Task: estimate the PET-MAD-S 1.6 (machine-learned potential) result for K3MgCd2F9 (P-3m1) (remark: doubtful: the cell and its end members may not have kept one structure).
Answer: ΔE$_{mix}$ vs. Pm$\bar{3}$m KMgF$_3$ and Pm$\bar{3}$m KCdF$_3$ -1.467 meV per atom